[vdW-DF-cx] CuSnO2 (#99): electronic density of states near the Fermi level (within about 0.2 eV) = 0.469 states/eV per atom, average band velocity magnitude at E_F = 3.162 10⁵ m/s
[DFT (PBEsol)] AuCuSn2 (#164), [1-100] axis strained uniaxially by +1.5%: electronic density of states near the Fermi level (within about 0.2 eV) = 0.321 states/eV per atom, strain energy per atom = 0.446 meV per atom, uniaxial stress σ (positive in tension) = 0.688 GPa
[DFT (PBE)] Cu3ZnSSe3 (#6): electronic density of states near the Fermi level (within about 0.2 eV) = 0.752 states/eV per atom
[PBE+rVV10L] Ag2PdSn (P3m1): electronic density of states near the Fermi level (within about 0.2 eV) = 0.315 states/eV per atom